Task: estimate the LDA result for rs-Al₀.₇₅Sc₀.₂₅N with 2.08 cation% Y (σ = 0, single SQS configuration, Al₃₅Sc₁₂YN₄₈) (remark: the same calculation in HSE06 missed its lab check).
Answer: calculated Eg (counting any defect levels) 1.31 eV

Task: estimate the HISS result for amorphous indium zinc oxide (In:Zn = 5:1 in atomic ratio) with interstitial oxygen (at a site where it rests at charge 0 as a peroxide ion, with O bonded to In at 2.31 Å, In at 2.36 Å, In at 2.42 Å, and O bonded to Zn at 2.06 Å, In at 2.20 Å, In at 2.39 Å) (remark: a learned potential made the glass; not checked against measurements, and a related check on crystals missed; a single hole may be bound too weakly; one site in one model; a lower form of another sort isn't counted).
Answer: effective correlation energy U_eff -1.72 eV

Q: What does HSE06-D3(BJ)//r2SCAN+rVV10 give for the etch step (*O)3ZrF + HF(g) + H2O(g) → (*O)2ZrF2···*OH + H2O(g) (HF adding across the Zr-O back bond, with H2O as the proton's relay; Zr in place of the reacting Si atom) on α-cristobalite SiO2(101) with 4.9 single silanols per nm² (1.63 nm² cell) (remark: not checked against measurements)?
A: The reaction energy from separated reactants to separated products is -0.89 eV, the ΔE_rxn (separated reactants → separated products, best site found) is -1.24 eV and the relative energy of the adsorbed product state (separated reactants = 0) is -1.70 eV.

Q: What does HSE06 on r2SCAN geometries give for an O atom (bonded to 1 In and 2 Ga; 3.62 Å from the defect) at an O vacancy holding one H (charge +1; as H on metal; the missing O was bonded to 1 In and 2 Ga; nearest metals Ga at 1.8 Å, In at 2.0 Å, Ga at 2.7 Å, Ga at 3.0 Å and In at 3.2 Å) in In-Ga-O in the amorphous phase (In:Ga at. ratio 1:1) (remark: such values missed their lab check; a learned potential made the glass)?
A: The ¹⁷O C_Q is 5.44 MHz.

Q: What does transition-state theory on RPBE//r2SCAN+rVV10 give for the etch step (*Si)2Si(OH)2 + H2O(g) → (*Si)Si(OH)3 + *SiH (H2O breaking the Si-Si back bond; once the site has reacted with 1 H2O) on Si(100)-(2×1), with one H on each dimer atom (1.18 nm² cell) (remark: r2SCAN+rVV10 missed its lab check on barriers)?
A: The common logarithm of the reaction frequency per free site in s⁻¹ at 25 °C, gas supplied at 1 Torr is -21.6, the common logarithm of the reaction frequency per free site in s⁻¹ at 250 °C, gas supplied at 1 Torr is -11.7, the common logarithm of the reaction frequency per free site in s⁻¹ at 600 °C, gas supplied at 1 Torr is -6.3 and the log10 of the first-order rate constant in s⁻¹ for reaction of the adsorbed reactant at 25 °C is -13.4.

Task: estimate the LC-ωPBE-D3(BJ)/SMD//B3LYP-D4 result for the aqueous cleavage of the Si-O bond of SiH2(OH)-OSiH3 (a cluster model of hydrogen silsesquioxane) by F⁻ (3 further explicit waters, etchant at 1 mol/L, associative path) (remark: this method missed its lab check).
Answer: complexation free energy at 25 °C (reactant complex minus separated reactants) 28.8 kJ/mol, first transition-state free energy referenced to the reactants at infinite separation (silicon–fluorine bond formation, 25 °C) 52.1 kJ/mol, Gibbs free energy of the intermediate (adduct) relative to the separated reactants at 25 °C 28.2 kJ/mol and relative Gibbs energy of the post-reaction complex (25 °C, separated reactants as zero) 46.0 kJ/mol

Q: What does LC-ωPBE-D3(BJ)/SMD//B3LYP-D4 give for oxidation by aqueous peracetic acid (PAA) of the Ge–Ge bond in germanium modeled as a GeF₃–GeH₃ cluster (stepwise oxidation mechanism, 3 additional explicit waters, etchant concentration 1 mol/L) (remark: this method missed its lab check; no saddle was found, so a constrained structure stands in for it)?
A: The Gibbs energy of the third activated complex (Ge-O bond forming) minus the summed Gibbs energies of the individual reactants at 25 °C is 34.6 kJ/mol.

Q: What does PBE0-D3(BJ) give for the gas-phase reaction Ti(OtBu)4 + NH3 → Ti(NH2)(OtBu)3 + tBuOH?
A: The magnitude of the imaginary frequency at the transition state is 922 cm-1, the interatomic distance between nitrogen and hydrogen in the transition state, for the bond that breaks is 1.315 Å, the interatomic distance between titanium and oxygen in the transition state, for the bond that breaks is 2.174 Å, the internuclear distance of the partially formed O-H bond in the activated complex is 1.162 Å and the internuclear distance of the partially formed Ti-N bond in the activated complex is 2.118 Å.

Task: estimate the HSE06 on r2SCAN geometries result for a Zn atom (bonded to 6 O; 3.42 Å from the defect) at interstitial H (charge +1; as a hydroxyl; nearest metals Zn at 2.5 Å, In at 2.7 Å, Ga at 2.8 Å, Ga at 3.0 Å and In at 3.1 Å) in amorphous In-Ga-Zn oxide (In:Ga:Zn = 3:1:2) (remark: such values missed their lab check; a learned potential made the glass; the structure isn't a minimum in HSE06).
Answer: ⁶⁷Zn quadrupolar coupling constant C_Q 15.7 MHz

Task: estimate the B2GP-PLYP-D3(BJ)//ωB97X-D3(BJ) result for the gas-phase ion-pair formation e⁻ + Rh(dmae)2 → Rh(dmae)⁻ + dmae⁺ (rearranged) + e⁻ (dmae: 2-dimethylaminoethoxo) (remark: not checked against measurements; a ground state's spin is unsure).
Answer: 0 K thermochemical limit for the reaction 9.39 eV

Q: What does scalar-relativistic r2SCAN give for the sodium–krypton neutral-atom pair in isolation (most stable electronic state found within the spin-unrestricted approach)?
A: The number of unpaired electrons (nα − nβ) at r = 1.8 Å is 1, the number of unpaired electrons (nα − nβ) at r = 2 Å is 1, the number of unpaired electrons (nα − nβ) at r = 2.2 Å is 1, the number of unpaired electrons (nα − nβ) at r = 2.4 Å is 1, the number of unpaired electrons (nα − nβ) at r = 2.6 Å is 1 and the number of unpaired electrons (nα − nβ) at r = 2.8 Å is 1.

Task: estimate the PBEsol result for nitrogen atoms inserted at random interstitial positions in orthorhombic NiSi [Pnma, orthorhombic] (3.1 for every 100 atomic sites of the perfect crystal) (remark: a cell changed shape, which a film might not allow).
Answer: smallest nearest-neighbour separation between nitrogen atoms 2.80 Å, shortest N–Ni distance 1.87 Å, shortest N–Si distance 1.71 Å, smallest nearest-neighbour separation between nickel atoms 2.52 Å, shortest Ni–Si distance 2.17 Å and smallest nearest-neighbour separation between silicon atoms 2.52 Å

Task: estimate the r2SCAN + T-matrix and Boltzmann transport result for gallium-site antimony (Sb_Ga) in GaP (zero net charge) (remark: this method missed its lab check; rough, as it's largely extrapolated to long waves; its structure depends on the supercell's size).
Answer: lattice thermal conductivity at room temperature for a defect concentration of 1 × 10²¹ cm⁻³ 7.39 W/mK

Task: estimate the PBEsol result for perovskite SrTiO3 with 1 Ga for Ti and 1 Ta for Ti in 8 formula units (lowest arrangement found, stress-free, space group R3) (remark: not checked against measurements).
Answer: lowest zone-centre optical mode frequency (40-atom cell, LO–TO splitting neglected) 55 cm-1 and maximum zone-center optical frequency ω_max for the 40-atom cell excluding LO-TO splitting 858 cm-1

Q: What does RPBE//r2SCAN+rVV10 give for the reaction Cu(tfac)2* → Cu(tfac)2(g) (tfac = trifluoroacetylacetonate) at the added Cu atom (originally bonded to 3 Cu) on adatom-bearing Cu(111) (A = 1.37 nm² per surface cell) (remark: not checked against measurements; a state may be metastable; crowded by its periodic images)?
A: The desorption energy (E_des) of the etch product is -1.45 eV.

Q: What does r2SCAN give for the 11 O atoms (those within 4 Å of the defect) at interstitial H (charge -1; as H on metal; nearest metals In at 1.9 Å, In at 2.0 Å, In at 2.8 Å, In at 3.1 Å and In at 3.4 Å) in a-InGaZnO (In:Ga:Zn = 2:2:1) (remark: not checked against measurements; a learned potential made the glass; usually not the lowest form at this charge; without the cell's charged background, about 0.2 eV higher per unit of positive charge)?
A: The site-averaged initial-state O 1s CLBE shift relative to the same sites without the defect is -0.06 eV.

Q: What does transition-state theory on optB88-vdW//r2SCAN+rVV10 give for the reaction O-H* + HfCl4 → O-HfCl3* + HCl on a-InGaZnO₄ with an OH site density of 6.9 sites/nm² (in-plane cell area 1.16 nm², pressure of the gas 10 Pa) (remark: r2SCAN+rVV10 missed its lab check on sticking probabilities; one patch of a glass that a learned potential made; the slab has a lower form)?
A: The log10 of the backward rate constant (s⁻¹) at 250 °C is 10.4 and the decadic logarithm of the reaction probability per incident molecule at 250 °C is 0.0.

Q: What does scalar-relativistic r2SCAN give for the yttrium–niobium neutral-atom pair in isolation (lowest electronic state found, head-on collision, vs. center-of-mass energy) (remark: not checked against measurements)?
A: The closest-approach distance at 1000 eV is 0.652 Å and the closest-approach distance at 3000 eV is 0.4659 Å.

Q: What does rev-vdW-DF2//r2SCAN+rVV10 give for the reaction HfCl4 → HfCl3* + Cl* at a full inhibitor layer of butylphosphonic acid (bound by BuPO3H2 → PC4H10O3* + ½ H2; 5.4 per nm²) on bare W(110) slab (slab cell with a surface area of 1.48 nm²) (remark: not checked against measurements; includes a rearrangement of the surface; the inhibitors move aside, over an unknown barrier)?
A: The energy change of reaction from isolated reactants to adsorbed products is -0.10 eV.

Q: What does rev-vdW-DF2 give for the dissociation of adsorbed MoO₂Cl₂ into adsorbed MoO₂Cl and Cl on O-precovered Mo(321) (10.8 O atoms per nm²) (lateral cell area: 1.11 nm²) (remark: this method missed its lab check on clean surfaces' barriers; the layer rearranges into a higher form than its reference, and a lower one may exist; an adsorbed state may be short-lived; further bonds break past the saddle)?
A: The activation energy from the adsorbed reactant is 0.18 eV.

Task: estimate the transition-state theory on HSE06-D3(BJ)//r2SCAN+rVV10 result for the reaction C3H8(g) → CH(CH3)2* + H* (dissociative adsorption; CH(CH3)2 goes to the Ga rest atom and H to the Ga adatom) at an adatom and the nearest rest atom (bare Ga and bare Ga) on GaN (0001) surface, 2×2, Ga adatoms, otherwise adsorbate-free (lateral cell area of 1.05 nm²) (remark: r2SCAN+rVV10 missed its lab check on barriers).
Answer: log10 of the number of barrier crossings per second per free site from the gas at 1 Torr, 700 °C -3.3, log10 of the number of barrier crossings per second per free site from the gas at 1 Torr, 900 °C -2.3, log10 of the number of barrier crossings per second per free site from the gas at 1 Torr, 1100 °C -1.5, log₁₀ of the first-order rate constant for reaction from the adsorbed state, in s⁻¹, at 700 °C 5.2, log₁₀ of the first-order rate constant for reaction from the adsorbed state, in s⁻¹, at 900 °C 6.4 and log₁₀ of the first-order rate constant for reaction from the adsorbed state, in s⁻¹, at 1100 °C 7.3

Task: estimate the CCSD(T)//ωB97X-D3(BJ) result for dissociative ionization of gas-phase MoF₄Cl by electron impact to give MoF₃Cl⁺ + F + 2e⁻ (remark: not checked against measurements; some of this molecule's thresholds have a large triples correction).
Answer: 0 K thermochemical limit for the reaction 13.21 eV

Q: What does r2SCAN give for a Zn atom (bonded to 5 O; 3.69 Å from the defect) at an O vacancy holding one H (charge +1; as H on metal; the missing O was bonded to 1 In and 2 Zn; nearest metals Zn at 1.8 Å, In at 2.0 Å, Zn at 2.8 Å, Zn at 2.9 Å and Zn at 3.0 Å) in a-InGaZnO (In:Ga:Zn = 1:1:2) (remark: not checked against measurements; a learned potential made the glass; without the cell's charged background, about 0.2 eV higher per unit of positive charge; with the core hole its sign may differ)?
A: The initial-state Zn 1s binding energy relative to the average for zinc in the defect-free film is 0.30 eV and the initial-state zinc 1s core-electron binding energy minus that of the same atom without the defect is -0.03 eV.

Task: estimate the r2SCAN result for a Si dangling bond (backed by three N) near the interface of Si3N4 on the polar faces of GaN (5.1 Å into the amorphous Si3N4 from interface 2, the N face, (000-1), of GaN against Si3N4, total charge 0, reaction: Si-H + H′2 → Si-H′ + HH′) (remark: one path at one site in one model; not checked against measurements).
Answer: relative energy of the initial configuration (zero: neutral passivated defect alone + gaseous H₂) 0.46 eV and E_final − [E(isolated neutral passivated site) + E(H₂, gas)] 0.46 eV

Task: estimate the r2SCAN+rVV10 + harmonic transition-state theory on rescaled r2SCAN geometries and vibrations result for interstitial chlorine (Clᵢ) diffusion in hexagonal TaN [P6̄2m, hexagonal] (at rest Cl takes a site of N and pushes that atom out, in the fastest direction, nearly isotropic, under 1 bar of Cl2, as if the solution stayed dilute and no compound formed) (remark: not checked against measurements; the small cell strains the interstitial, raising its energy; the small cell strains the saddle, raising its energy; one saddle of the network is mostly a move of host atoms, with an assumed prefactor; a lower path may have been missed).
Answer: log10 permeability in atoms/(m·s) at 100 °C -127.8, log10 permeability in atoms/(m·s) at 400 °C -62.9 and log10 permeability in atoms/(m·s) at 800 °C -32.7

Task: estimate the RPBE//r2SCAN+rVV10 result for triisobutylaluminium adsorbed on bare Ru(0001) slab (slab cell with a surface area of 1.57 nm²) (remark: not checked against measurements).
Answer: energy change on adsorption of the intact molecule (negative if bound) 0.27 eV

Q: What does scalar-relativistic ωB97M-V give for the rhodium–iodine neutral-atom pair in isolation (most stable electronic state found within the spin-unrestricted approach) (remark: unlike r2SCAN's)?
A: The number of unpaired electrons (nα − nβ) at r = 0.5 Å is 2.

Q: What does optB88-vdW//rev-vdW-DF2 give for the reaction C2H5* → C2H4* + H* on Al/Ni-terminated NiAl(110) precovered with 4.3 CN per nm² (0.94 nm² cell) (remark: the same calculation in rev-vdW-DF2 missed its lab check on clean surfaces' barriers; the search may have missed a lower arrangement of the layer)?
A: The activation energy from the adsorbed reactant is 0.84 eV, the activation energy of the reverse reaction from the separately adsorbed products is 0.66 eV and the ΔETS relative to the clean surface (gas-phase reference for both) is -0.21 eV.

Q: What does r2SCAN+rVV10 give for B-doped layered hexagonal Al₀.₆₇Sc₀.₃₃N (8.33% of cation sites, layers held flat) (in-plane lattice fixed to that of wurtzite (0001) at -2% biaxial strain, one Al₂₈Sc₁₆B₄N₄₈ special quasirandom structure)?
A: The CN_eff(Al) is 3.4, the mean bond length at Al sites is 1.828 Å, the CN_eff(Sc) is 4.0, the mean bond length at Sc sites is 2.036 Å, the CN_eff(B) is 2.9 and the mean bond length at B sites is 1.481 Å.

Q: What does ωB97X-D3(BJ) give for gaseous SiClBrI2⁻ (doublet, anion of: bromochlorodiiodosilane)?
A: The angle I-Si-I is 147 °.

Q: What does HSE06 give for an O atom (bonded to 1 W at 1.88 Å, 1 Ga at 1.94 Å and 1 Zn at 1.96 Å; bonded to the added W; 1.8 Å into the amorphous InGa3Zn2O8 from the interface) at W on Ga's site with added H (charge +4; 2.8 Å into the amorphous InGa3Zn2O8 from the interface) in a stack of amorphous InGa₃Zn₂O₈ with an amorphous Al₂O₃ overlayer (remark: one small model of the interface; includes a wider rearrangement of the stack; a lower structure may be missing)?
A: The net charge on O from ground-state IAO population analysis is -0.82 e.

Task: estimate the transition-state theory with Eckart tunneling on CCSD(T)//ωB97X-D3(BJ) result for the abstraction WCl₆(g) + CH₃(g) → WCl₅(g) + CH₃Cl(g) (remark: not checked against measurements; overstated, as the saddle lies below the reactants; strong spin-orbit coupling is left out; its basis overbinds saddles with such heavy atoms, so the barrier is probably too low).
Answer: log₁₀ of the rate coefficient in cm³ molecule⁻¹ s⁻¹ at 100 °C in the high-pressure limit -12.3, log₁₀ of the rate coefficient in cm³ molecule⁻¹ s⁻¹ at 200 °C in the high-pressure limit -12.1, log₁₀ of the rate coefficient in cm³ molecule⁻¹ s⁻¹ at 300 °C in the high-pressure limit -11.9 and log₁₀ of the rate coefficient in cm³ molecule⁻¹ s⁻¹ at 400 °C in the high-pressure limit -11.7